We ran r2SCAN+rVV10 on a single Cl adatom on monolayer 1T-SnS2 (remark: not checked against measurements) and found that its Ead, free-atom reference (negative for exothermic adsorption) is -0.755 eV.